DFT results

B2GP-PLYP-D3(BJ)//ωB97X-D3(BJ) gives the dissociative (e,2e) reaction of gas-phase CF3CHF leading to atomic F and rearranged CF3CH⁺ (parent molecule: 1,2,2,2-tetrafluoroethyl radical) (remark: not checked against measurements) a thermodynamic threshold (T = 0 K) of 12.76 eV.

rev-vdW-DF2 predicts that the band of the antisymmetric Mo-C stretch of C bonded to Mo and O (mixed with the skeletal bend at C bonded to Mo and O; 2 modes per cell) at the reacting site after the step Mo(CO)6 → Mo(CO)5* + CO on β-Si3N4(0001) with 6.0 NH2 and 6.0 NH per nm² (1.5 nm² cell) (remark: the product may have lower forms) has an average interatomic distance in the bonds that stretch of 2.041 angstrom.

scalar-relativistic CCSD(T) predicts that a neutral Y atom interacting with a neutral Pd atom in vacuum (lowest-energy state found, with respect to the isolated atoms) (remark: not checked against measurements) has an interaction potential at an internuclear distance of 0.9 Å of 316.9 eV, an interaction potential at an internuclear distance of 1 Å of 190.9 eV, an interaction potential at an internuclear distance of 1.1 Å of 116.8 eV, an interaction potential at an internuclear distance of 1.2 Å of 72.03 eV, an interaction potential at an internuclear distance of 1.3 Å of 44.21 eV and an interaction potential at an internuclear distance of 1.4 Å of 26.48 eV.

HSE06 on r2SCAN geometries gives interstitial Li in amorphous ZnSnO3 (q = +1, midgap Fermi level, mean over the most stable site in each supercell) (remark: not checked against measurements; a learned potential made the glass) an E_sol vs. isolated Li atom of -5.24 eV.

LAK on r2SCAN geometries gives an O atom (bonded to 1 In, 1 Ga and 1 Zn at 1.84 to 2.22 Å) in amorphous In-Ga-Zn-O (In:Ga:Zn = 2:3:1) (no defects, quench #1) (remark: such values missed their lab check; a learned potential made the glass) a ¹⁷O quadrupole coupling constant (C_Q) of 4.75 MHz.

transition-state theory on optB88-vdW//r2SCAN+rVV10 predicts that Mo(CO)6 adsorbed on a full inhibitor layer of butyl(dimethylamino)dimethylsilane (bound by SiMe2(nBu)(NMe2) + H* → SiC6H15* + C2H7N; 2.1 per nm²) on amorphous SiO2 with 4.1 OH per nm² (1.45 nm² cell, gas at 10 Pa) (remark: not checked against measurements; one patch of a glass that a learned potential made; the slab has a lower form; with estimated vibrations) has a log10 θ_eq of the intact molecule at 250 °C, neglecting reactions of -7.5.

transition-state theory on rev-vdW-DF2//r2SCAN+rVV10 predicts that MoCl5 adsorbed on a full inhibitor layer of methanesulfonic acid (bound by MeSO3H + OH* → CH3SO3* + H2O; 3.6 per nm²), less one molecule per cell, on amorphous Al2O3 with 7.2 OH per nm² (1.11 nm² cell) (remark: not checked against measurements; one patch of a glass that a learned potential made; the adsorbed precursor has a lower state, perhaps behind a barrier; the slab has a lower form; with estimated vibrations) has an Arrhenius E_a for molecular desorption at 400 °C of 0.90 eV, a log10 of the molecular desorption rate constant in s⁻¹ at 250 °C of 8.7, a log10 of the molecular desorption rate constant in s⁻¹ at 400 °C of 10.6 and a log10 of the molecular desorption rate constant in s⁻¹ at 550 °C of 11.9.

ωB97M-V//ωB97X-D3(BJ) predicts that gaseous ZrCl2(Me-amd) (name: dichloro(N,N'-dimethylacetamidinato)zirconium) (remark: not checked against measurements; a ground state's spin is unsure) has an EA_ad of 0.36 eV.

B3LYP-D4/C-PCM gives the first transition state in the aqueous oxidation of the Si-Si bond of SiH-Si across the dimer of a nine-atom cage cut from Si(100) and capped with H (a cluster model of silicon) by HO2⁻ (3 further explicit waters, etchant at 1 mol/L, multistep oxidation; at this point: Si-O forms) a length of the Si–Si bond to the leaving group of 2.375 angstrom and a magnitude of the imaginary vibrational frequency of 84 1/cm.

HSE06 (partly with r2SCAN force constants) + T-matrix and Boltzmann transport predicts that La_Ga in beta-gallium(III) oxide (oct. Ga site, uncharged, defect conc. 1E20/cm³, direction-averaged) (remark: the same calculation in r2SCAN missed its lab check) has a phononic thermal conductivity k_ph at 200 K of 16.7 W/m·K, a phononic thermal conductivity k_ph at 400 K of 9.02 W/m·K and a phononic thermal conductivity k_ph at 600 K of 6.36 W/m·K.

r2SCAN+rVV10 gives an isolated slab with 6 metal-atom layers built from bulk ferroelectric Pca21 Hf0.5Zr0.5O2 in the (011) orientation (polarization along the c axis, alternating Hf/Zr layers, bare surfaces) (remark: not checked against measurements; it may have no barrier to the lower form; only metastable) a mean bond length in cation plane 1 from the P+ surface of 2.089 angstrom, a mean bond length in cation plane 2 from the P+ surface of 2.130 angstrom, a mean bond length in cation plane 3 from the P+ surface of 2.138 angstrom, a mean bond length in cation plane 4 from the P+ surface of 2.130 angstrom, a mean bond length in cation plane 5 from the P+ surface of 2.132 angstrom and a mean bond length in cation plane 6 from the P+ surface of 2.082 angstrom.

RPBE//rev-vdW-DF2 predicts that the reaction Rh(hfac)(CO)2(g) + 3 (CH3)2NNH2(g) → Rh(s) + 3 CH3NCH2(g) + 3 HCN(g) + 4 CO(g) + 1/2 H2(g) + 6 HF(g) (hfac: hexafluoroacetylacetonate) (remark: this method missed its lab check, putting depositions too far uphill) has an electronic contribution to the reaction energy of 3.16 eV, a Gibbs free energy of reaction at 200 °C and 1 bar partial pressure of each gas of -7.27 eV, a Gibbs free energy of reaction at 300 °C and 1 bar partial pressure of each gas of -9.21 eV and a Gibbs free energy of reaction at 400 °C and 1 bar partial pressure of each gas of -11.14 eV.

r2SCAN meta-GGA predicts that Pd on Si's site next to interstitial H in diamond cubic Si in Fd-3m (charge 0, C1 symmetry, local vibrational mode: the highest of 2, mainly a stretch of Pd-H) has a change in harmonic wavenumber upon deuteration at the defect's H site of -482.5 1/cm and a ratio of harmonic wavenumbers before and after replacing the H atom in the defect with deuterium of 1.408.

r2SCAN meta-GGA predicts that an O atom (bonded to 1 In and 2 Ga; 3.61 Å from the defect) at interstitial H (charge -1; as a hydroxyl; nearest metals In at 2.5 Å, Ga at 2.6 Å, Ga at 2.7 Å, In at 2.8 Å and Ga at 2.9 Å) in amorphous InGaZnO4 (remark: such values missed their lab check; a learned potential made the glass; metals trap two of the electrons, and in HSE06 such forms are almost never as stable as charge +1) has a ¹⁷O quadrupole coupling constant (C_Q) of 5.56 MHz and an electric field gradient asymmetry parameter of 0.23.

PBE0-D3(BJ)//ωB97X-D3(BJ) predicts that a reaction intermediate of HfI4 + BH3 → HfHI3 + BH2I (ligand exchange, gas phase) (singlet state, old and new bonds both present) (remark: not checked against measurements) has an enthalpy at 298 K with respect to the infinitely separated reactants of -99.7 kJ/mol.

r2SCAN + T-matrix and Boltzmann transport gives Na on Zn's site in wurtzite ZnO in P63mc (charge -1, no free-carrier scattering, 1e20 defects/cm³) (remark: this method missed its lab check on dopants that give free carriers; the defect's scattering is probably a little low; the longest shear waves are probably too slow) an average inverse phonon lifetime due to defects at 0.5 THz of 0.041 ns⁻¹ and an average inverse phonon lifetime due to defects at 1 THz of 0.48 ns⁻¹.

transition-state theory on optB88-vdW//r2SCAN+rVV10 gives isopropoxodimethylaluminium adsorbed on clean Ru(0001) (at a gas pressure of 10 Pa, in a 1.01 nm² simulation cell) (remark: not checked against measurements) a log10 θ_eq of the intact molecule at 250 °C, neglecting reactions of 0.0.

r2SCAN+rVV10 predicts that Ni_6/TiN(100) (clean surface) (most stable flat-lying geometry) has a minimum Ni–Ni distance within the cluster of 2.40 angstrom, a min. distance to a surface nitrogen atom of 1.83 angstrom, an overall charge state of the cluster from Bader charge analysis of -0.48 e, a Σm_Hirshfeld over the cluster atoms (spin only) of 0.0 μB and a metal–support adhesion energy of the whole cluster, with the free cluster held in its adsorbed shape (positive if bound) of 10.96 eV.

HISS gives a-In-Ga-Zn-O (In:Ga:Zn = 1:1:4) containing an O_i defect (at a site where it rests at charge 0 as a peroxide ion, with O bonded to Zn at 1.94 Å, Zn at 2.02 Å, Zn at 2.26 Å, and O bonded to In at 2.11 Å, In at 2.19 Å) (remark: a learned potential made the glass; not checked against measurements, and a related check on crystals missed; a single hole may be bound too weakly; one site in one model) an E_c − ε(0/-1) of -0.17 eV, an E_c − ε(-1/-2) of 2.31 eV, an ε(0/-1) − E_v of 3.41 eV and an ε(-1/-2) − E_v of 0.93 eV.

r2SCAN (VASP) gives Ta on Al's site at the intrinsic stacking fault on (111) in aluminum in Fm-3m, No. 225 (remark: not checked against measurements; the reference site may not be converged) an E_seg at the site nearest the fault plane, negative for binding of -0.114 eV.

r2SCAN+rVV10 gives ZrCl4/aminated m-HfO2(001) (3.8 μ-NH2 and 3.8 μ-OH per nm²) (undissociated, 0.95 molecules/nm²) (remark: the surface is metastable, as it has a lower form) a shortest Cl-Hf bond length between adsorbate and surface of 2.89 angstrom, a shortest Zr-N bond length between adsorbate and surface of 2.67 angstrom, a shortest Zr-O bond length between adsorbate and surface of 2.06 angstrom, a min. d(H···Cl), H-bond with surface N-H as the donor of 2.32 angstrom and a largest change in Zr-Cl bond length on adsorption of 0.180 angstrom.

HSE06 (partly with r2SCAN force constants) + T-matrix and Boltzmann transport predicts that S_As in zinc-blende aluminum arsenide in F-43m, No. 216 (q = +1, n_def = 1 × 10²⁰ cm⁻³, no scattering by free carriers) (remark: the same calculation in r2SCAN missed its lab check on dopants that give free carriers) has a lattice thermal conductivity κ_L at 300 K in the mass-only approximation for defect scattering of 66.9 W/m·K.

r2SCAN meta-GGA predicts that the O-site N dopant in amorphous InGaZnO (In/Ga/Zn = 2/1/2) (oxygen position formerly bound to one zinc (1.96 Å) and three indium atoms (2.10, 2.18, 2.33 Å)) (remark: a learned potential made the glass; not checked against measurements, and a related check on crystals missed; the RPA puts such levels lower in energy; one site in one model; may include the glass's own relaxation; includes a lasting rearrangement of the glass) has an E_c − ε(+1/-1) of 0.13 eV.

HSE06 on r2SCAN geometries predicts that an O atom (bonded to 3 In and 1 Zn; 2.97 Å from the defect) at an O vacancy holding one H (charge +1; as H on metal; the missing O was bonded to 3 In and 1 Zn; nearest metals Zn at 1.8 Å, In at 2.1 Å, In at 2.5 Å, In at 2.6 Å and Zn at 3.6 Å) in amorphous In-Ga-Zn-O (In:Ga:Zn = 3:1:2) (remark: such values missed their lab check; a learned potential made the glass) has a ¹⁷O quadrupole coupling constant (C_Q) of 1.72 MHz.

r2SCAN+rVV10 gives the reaction Mg(C5H5)2(g) + NH2* → NH(MgC5H5)* + C5H6(g) (exchange with a surface group; the two bonds swap partners) at a surface Ga atom on otherwise H-covered Al0.25Ga0.75N(0001) (H on three top atoms in four, a neighbouring Ga bears H, 1.04 nm² cell) (remark: one random arrangement of the alloy; the surface rearranged as it relaxed) a Mg-N bond length of the newly formed bond in the product of 2.02 angstrom.

r2SCAN on r2SCAN+rVV10 geometries predicts that an unsupported 6-cation-layer ZrO2 (100) slab cleaved from the monoclinic P21/c phase (3 H2O adsorbed on each surface per 28 Å² cell) (remark: not checked against measurements) has an energy above the monoclinic bulk (space group P21/c), with H2O referenced to the free molecule at 0 K of -124.6 meV per cation.

HSE06 hybrid DFT gives P on Ge's site next to Sb on Si's site in zinc-blende SiGe in F-43m (an ordered alloy, in its lowest form at each charge) (remark: not checked against measurements) a ΔE_f (q = 0) at a hydrostatic volume change ΔV/V_0 = -1.5% of 67 meV, a ΔE_f (q = 0) at a hydrostatic volume change ΔV/V_0 = +1.5% of -68 meV, a change in defect formation energy at -2% biaxial strain in the (001) plane, most favorable orientation, charge state 0 of 90 meV, a change in defect formation energy at +2% biaxial strain in the (001) plane, most favorable orientation, charge state 0 of -142 meV, a change in defect formation energy at -1% strain under uniaxial stress along [110] for charge state 0, most favorable orientation of -10 meV and a change in defect formation energy at +1% strain under uniaxial stress along [110] for charge state 0, most favorable orientation of -68 meV.

harmonic transition-state theory on r2SCAN+rVV10//rev-vdW-DF2 gives dissociation of adsorbed H2 into 2 adsorbed H atoms on Ir(111) at a B precoverage of 23.3 nm⁻² (in-plane cell area 1.03 nm²) (remark: the same calculation in rev-vdW-DF2 missed its lab check on clean surfaces' barriers; the search may have missed a lower arrangement of the layer) a log10 of the forward rate constant in s⁻¹ at 200 °C of 7.4, a log10 of the forward rate constant in s⁻¹ at 300 °C of 7.9, a log10 of the forward rate constant in s⁻¹ at 400 °C of 8.2, a log10 of the backward rate constant in site⁻¹ s⁻¹ at 300 °C and unit coverages of 0.6 and a log10 of the reaction probability per gas-surface collision at 300 °C of -3.5.

r2SCAN+rVV10 + spin-orbit coupling predicts that V_Hf in free-standing monolayer 1T-HfSe2 (remark: one charge is never the lowest in HSE06 (negative U); such values missed their lab check) has an ε(0/-1) − E_v of 0.56 eV, an E_c − ε(0/-1) of 0.23 eV, an ε(0/-1) − E_vac of -5.16 eV, an ε(-1/-2) − E_v of 0.48 eV, an E_c − ε(-1/-2) of 0.30 eV and an ε(-1/-2) − E_vac of -5.24 eV.

HSE06 on r2SCAN geometries predicts that interstitial Al in amorphous Na2Si2O5 (mean over the most stable site of each cell) (remark: not checked against measurements; a learned potential made the glass; charge or spin leaves the guest in some cells; an electronic state is unsure; a charge between them is left out, as it didn't stay on the guest) has an ε(+3/+1) − E_v of 4.21 eV.

transition-state theory on r2SCAN+rVV10 (no better than guessing on published processes) predicts that the initial uptake of bis(cyclopentadienyl)ruthenium after the inhibitor acetylacetone (enol) (100 Pa; a layer with a one-molecule gap in each cell wherever it stays) on bare Ru(0001) versus amorphous SiO2 with 4.1 OH per nm² (precursor at 10 Pa) (remark: this method missed its lab check on sticking probabilities; first steps on ideal surfaces, not a film's selectivity; one patch of a glass that a learned potential made; the slab has a lower form; this approach missed its lab check on selectivity; uptake on Ru(0001) may be too high) has a decadic logarithm of the uptake rate ratio r(Ru(0001))/r(SiO2) at 150 °C of 18.2, a decadic logarithm of the uptake rate ratio r(Ru(0001))/r(SiO2) at 250 °C of 14.6 and a decadic logarithm of the uptake rate ratio r(Ru(0001))/r(SiO2) at 350 °C of 12.1.

harmonic transition-state theory on RPBE//rev-vdW-DF2 predicts that N2* → 2 N* on Ni/Si-terminated NiSi(111) has a log10 of the backward rate constant in site⁻¹ s⁻¹ at 300 °C and unit coverages of -5.9 and a log10 of the reaction probability per gas-surface collision at 300 °C of -18.0.